Calculated properties

crystal	system	theory	remark	electric quadrupole coupling constant C_Q of the O-17 nucleus [MHz]	quadrupolar asymmetry parameter ηQ
amorphous InGaZnO4 (cooled at 3 K/ps)	O atom (bonded to 3 In and 1 Ga; 2.53 Å from the defect) at an O vacancy holding one H (charge -1; as H on metal; the missing O was bonded to 2 In and 1 Zn; nearest metals In at 1.8 Å, In at 1.8 Å, Zn at 2.0 Å, Ga at 3.0 Å and Ga at 3.4 Å)	r2SCAN meta-GGA	such values missed their lab check; a learned potential made the glass; metals trap two of the electrons, and in HSE06 such forms are almost never as stable as charge +1	-3.15	0.07